{"compound": "BN", "space_group": "F4̄3m", "system": "Ni at the B position, charge 0, spin 3/2, about Td symmetry, nucleus: B with 4 N at 1.53 to 1.58 Å, 2.6 Å from the atom with the most spin, mean of 12 alike", "method": "DD-PBE0 on HSE06 geometries", "a_iso(¹¹B) [MHz]": -1.11, "dipolar hyperfine coupling T of ¹¹B (A∥ = a_iso + 2T) [MHz]": 1.10, "net spin within the atom's Voronoi cell [electrons]": 0.004}